Calculated properties

Compound  Symmetry  Case  Method  Remark  Charge transition level ε(+1/-1) at the dislocation core, relative to the bulk VBM [eV]  +3/+1 charge-state transition energy in the bulk crystal, away from the dislocation, referenced to the bulk valence band edge [eV]  +1/0 charge-state transition energy in the bulk crystal, away from the dislocation, referenced to the bulk valence band edge [eV]  0/-1 charge-state transition energy in the bulk crystal, away from the dislocation, referenced to the bulk valence band edge [eV]
SiC  P63mc  interstitial N at the C core of the basal 30° Shockley partial, 4H polytype, Burgers vector 1/3⟨1-100⟩, line along ⟨11-20⟩, glide plane (0001), core structure: glide set, with its core atoms paired along the line, one defect per 12.3 Å of line  r2SCAN  not checked against measurements  1.30  0.36  0.58  1.67